Calculated properties

1. triclinic Li₆Br₂I₃Cl (P1): PET-OMat-S+D3(BJ) (machine-learned potential) vt (polycrystal) 1.371 km s⁻¹, θD from elastic constants 154.6 K
2. Ru4Ni2AlIn5 (I4/mmm): MACE-MPA-0 (machine-learned potential) bulk modulus 143 GPa
3. L12 Pd₃Sn (Pm3̄m), biaxial ε∥ = +1.2%, (001) plane: vdW-DF2 strain energy 1.731 meV/atom, average in-plane normal stress (+ tensile, − compressive) 1.417 GPa
4. hexagonal Zr₅Zn (P6̄2m), shear strain of +0.75% between the [11̄00] and [112̄0] directions: HSE06 lowest ω_opt(Γ) (< 0 if imaginary) 65.37 1/cm
5. tetragonal ScCoNiB₂ (I4̄m2): GGA-PBEsol ΔEf -0.67 eV per atom
6. tetragonal CaZr₂Pd₂ (I4/mmm): r²SCAN bulk resistivity at room temperature 25.8 μΩ-cm
7. cubic RhSi₂ (Fm3̄m): HSE06 elastic stiffness coefficient c44 25.87 GPa, Poisson's ratio νH in the Hill approximation 0.456, longitudinal sound speed in the polycrystalline material 5.780 km s⁻¹, vt (polycrystal) 1.645 km s⁻¹, θD from elastic constants 227.5 K
8. trigonal ordered Ga₀.₅Al₀.₅Se₀.₅S₀.₅ (P3m1): LDA ΔEf -0.77 eV per atom